Compound, Symmetry, Case, Theory, Remark, Result
ZrNi5Al2, I4/mmm, -, r2SCAN, -, unscreened plasma energy of free electrons 3.52 eV; least unscreened plasma energy over polarisations 2.64 eV; lowest plasmon 17.19 eV; sunlight absorbed by an opaque piece 43 %; daylight through a 10 nm film 16 %; width of hyperbolic range 0.00 eV
Y5RhAg4, P4/mmm, -, r2SCAN, -, resistivity times mean free path along worst axis 19.7 ×10⁻¹⁶ Ω m²
Mg5Pd2, Ibam, -, r2SCAN, -, absorption of a small sphere in water (400 to 700 nm) 24 μm²/μm³; absorption of a small sphere in water (700 to 1350 nm) 1.6 μm²/μm³
SrAuZn2Sn, I4mm, -, r2SCAN, -, absorption of a small sphere in water (400 to 700 nm) 16 μm²/μm³; absorption of a small sphere in water (700 to 1350 nm) 6.1 μm²/μm³
Sc3Au4Zn, P4/mmm, -, r2SCAN, -, width of hyperbolic range 0.00 eV; mean interband ε2 from 800 to 2500 nm 29
CoPd8Zn2, C2/m, -, r2SCAN, -, nearest neighbours (Pd–Zn) 2.59 Å; nearest neighbours (Co–Pd) 2.60 Å
Cu6GaAl, P-6m2, -, r2SCAN, "metallic, and in good metals electrons carry most of the heat", electronic thermal conductivity by Wiedemann Franz at 300 K 150 W/(m K); bulk over shear modulus 2.83; longitudinal sound speed 5.19 km/s; transverse sound speed 2.55 km/s; mean sound speed 2.86 km/s; Debye temperature 371 K; minimum lattice thermal conductivity 1.1 W/(m K)
Ru2HfSi, P4/mmm, 99Ru Mössbauer spectrum, r2SCAN, -, isomer shift against Ru metal (Ru) -0.40 mm/s; quadrupole coupling (Ru) 0.35 mm/s; field gradient Vzz (Ru) 4.51 ×10²¹ V/m²; field gradient's asymmetry (Ru) 0.92
Cs4YbSn3Se9, R3, -, r2SCAN+rVV10, -, energy above hull 0.0 meV/atom; cohesive energy 3.51 eV/atom; density 5.16 g/cm³; formation energy with spin-orbit coupling -1.148 eV/atom
C10H18OS4, P2_1, -, r2SCAN+rVV10, -, electron mass (along a) 3.3 m_e; electron mass (along b) 20 m_e; electron mass (normal to the ab plane) 33 m_e
TmMo6Se8, R-3, -, r2SCAN, -, interband ε2 (0.5 eV) 8.7; interband ε2 (0.75 eV) 4.0; interband ε2 (1 eV) 2.3; interband ε2 (1.25 eV) 2.4; interband ε2 (1.5 eV) 5.8; interband ε2 (2 eV) 12
Al2CTe, I-42d, -, r2SCAN, -, hole mass (in the ab plane) 0.84 m_e; hole mass (along c) 0.65 m_e